Computed values

LaThB₄C₄ (P4/m, no. 83)
functional: r2SCAN
calculated bandgap energy: 0.00 eV

BaYbCdSb₂ (Cmc2₁, no. 36)
functional: r²SCAN+rVV10
highest Γ-point phonon frequency without LO–TO splitting: 154 1/cm
lowest optic-mode frequency ω_opt,min: 47 1/cm
frequency ω for in-phase motion of barium and its periodic copies: 78 1/cm

Sc₂Ti₂O₇ (C2/m, no. 12), window: 120 400
functional: r2SCAN
wavenumber of the most intense Raman band in the 120–400 cm⁻¹ region: 225 1/cm
differential Raman cross-section per unit volume of the most intense peak between 120 and 400 cm⁻¹: 333.8 10⁻⁹ per cm and steradian
total Raman scattering efficiency in the 120–400 cm⁻¹ range (excluding LO modes): 1010.8 10⁻⁹ per cm and steradian
area of the dominant Raman band in the 120–400 cm⁻¹ window normalised to the whole-spectrum area: 7 %
highest Γ-point phonon frequency without LO–TO splitting: 784 1/cm

B2 ScMg
functional: r2SCAN
cell volume per atom: 23.3 Å³/atom

lepidocrocite-type vanadium(III) oxide hydroxide (Cmc2₁, no. 36)
functional: r²SCAN+D4
density ρ: 3.83 g cm⁻³
ΔE vs. competing phases: 29 meV per atom
experiment: VO(OH) (montroseite, Pnma): density = 4 g/cm³

SrIn₇ (P4/mmm, no. 123)
functional: r²SCAN, for the best-conducting or the mean polarisation
first plasmon energy E_p (best-conducting or mean polarisation): 11.08 eV

AuF (P63/mmc)
functional: r2SCAN
cell volume per atom: 13.9 Å³/atom

Zn(HCO₂)₂ (Imm2, no. 44)
functional: r2SCAN
density ρ: 2.73 g cm⁻³
ΔE vs. competing phases: 248 meV per atom
cohesive energy per atom: 4.61 eV atom⁻¹

BaPbTi₂O₆ (I4mm, no. 107), spin-unpolarized
functional: r2SCAN
ΔH_f: -2.97 eV atom⁻¹

SrIrP (P2₁3, no. 198)
functional: PBEsol
electron–phonon coupling constant times mean square phonon energy: 157 meV²
ω_log: 16.6 meV

Ca₂Pb₅Sb (P4/mmm, no. 123)
functional: r2SCAN
total magnetic moment per atom: 0.00 μB per atom

vacancy-ordered double perovskite caesium titanium bromide
functional: r2SCAN
ΔH_f: -1.76 eV atom⁻¹
experiment: formation enthalpy = -1553 kJ/mol, or -1.788 eV/atom